Calculations on the point defect Zn_Al (site 1 of 3) in tetragonal Ni4AuAl3 (space group P4/mmm, tetragonal) (1-in-12 replacement) with DFT (r2SCAN) yield a lattice parameter a of 3.884 Å, a length of lattice vector c of 6.502 Å, a mean distance between the dopant and its 8 nearest neighbours of 2.457 Å and a volume change per atom of -0.103 %.
With SCAN+rVV10, we obtain for Fe3Co8Ni2 (space group C2/m) (remark: doubtful: it includes the strain energy of another functional's geometry) an E_form of -0.06 eV atom⁻¹.
With DFT (r2SCAN), we obtain for tetragonal TaMnIr2 (space group P4/mmm, tetragonal) an average DOS within approximately ±0.4 eV of the Fermi level of 0.689 states/eV per atom, a DOS spin polarization near EF of -23.91 % and a maximum local spin moment of 2.823 μB.
Calculations on the (010) facet of monoclinic InGa3N2As2 (space group Cm, monoclinic) (7.2-Å-thick slab) with r2SCAN+D3(BJ) yield an E_vac − E_CBM of 4.40 eV.
With hybrid DFT (HSE06), we obtain for the (11-20) facet of hexagonal YAlCO (space group P63mc, hexagonal) (6.9-Å-thick slab) a theoretical band gap of 2.30 eV.
With DFT (PBEsol), we obtain for the point defect Ag_Ni (next to 4 Mn, 4 Ni and 4 Pt) in tetragonal Mn3Co2Pt3Ni4 (space group P4mm, tetragonal) (dopant: Ag, 12.5%) an average DOS within approximately ±0.4 eV of the Fermi level of 1.171 states/eV per atom, a DOS spin polarization near EF of 11.75 %, a total spin moment per cell of 28.09 μB and a maximum local spin moment of 3.493 μB.
Calculations on the (11-20) facet of hexagonal Sr2Au2PAs (space group P-6m2, hexagonal) (4.4-Å-thick slab) with optB88-vdW (remark: doubtful: it includes the strain energy of another functional's geometry) yield a surface energy σ of 0.92 J/m².
Calculations on rhombohedral FeCo3Si4 (space group R3, rhombohedral) with DFT (LDA) yield an average DOS within approximately ±0.4 eV of the Fermi level of 0.695 states/eV per atom and a maximum local spin moment of 0.010 μB.